Simulation summary

With HSE06 hybrid DFT, we obtain for Cd3SeTe2 (space group C222) (remark: doubtful: it includes the strain energy of another functional's geometry) a formation enthalpy of -0.51 eV atom⁻¹. Calculations on Mg2Zn3S3Te2 (space group R3m) with r2SCAN meta-GGA yield a formation enthalpy of -1.03 eV atom⁻¹. Experimentally, CuTlSe (P4/nmm) has a formation enthalpy of -81.37 kJ/mol, or -0.2811 eV/atom (298 K, EMF). With DFT-LDA, we obtain for CuTlSe (space group #129) a formation enthalpy of -0.18 eV atom⁻¹. Calculations on Pb4Si7C (space group P3m1) with HSE06 hybrid DFT yield a formation enthalpy of 0.72 eV atom⁻¹. With r²SCAN+D3(BJ), we obtain for Ti3S3Se2Te (space group P3m1) a formation enthalpy of -1.22 eV atom⁻¹. Calculations on Al5P4Sb (space group #160) with PET-OMat-S (machine-learned potential) yield a formation enthalpy of -0.48 eV atom⁻¹. Calculations on W2Nb5 (space group #139) with PET-OMat-S (machine-learned potential) yield a formation enthalpy of -0.01 eV atom⁻¹. With AM05, we obtain for TaCu2LiSeS3 (space group #5) (remark: doubtful: it includes the strain energy of another functional's geometry) a formation enthalpy of -0.75 eV atom⁻¹. Calculations on MgSr2SO6 (space group #225) with SevenNet-0 (machine-learned potential) yield a formation enthalpy of -2.11 eV atom⁻¹. Calculations on Pd6AuPt (space group P4/mmm) with PET-MAD-S 1.6 (machine-learned potential) yield a formation enthalpy of -0.04 eV atom⁻¹. With HSE06 hybrid DFT, we obtain for NbTaY2N4O2 (space group #6) a formation enthalpy of -2.01 eV atom⁻¹. Experimentally, WC (α, P-6m2) has a formation enthalpy of -9.67 kcal/mol (298.15 K). Calculations on zincblende tungsten carbide with BEEF-vdW yield a formation enthalpy of 0.51 eV atom⁻¹. With r2SCAN meta-GGA, we obtain for Ag3Ni (space group #194) a formation enthalpy of 0.21 eV atom⁻¹. Calculations on HgBeSiSe4 (space group #82) with r²SCAN+D3(BJ) (remark: doubtful: it includes the strain energy of another functional's geometry) yield a formation enthalpy of -0.54 eV atom⁻¹. With SevenNet-l3i5 (machine-learned potential), we obtain for gadolinium cuprate (space group #139) a formation enthalpy of -2.63 eV atom⁻¹. With MACE-MPA-0 (machine-learned potential), we obtain for RhBaO6I (space group #149) a formation enthalpy of -1.36 eV atom⁻¹.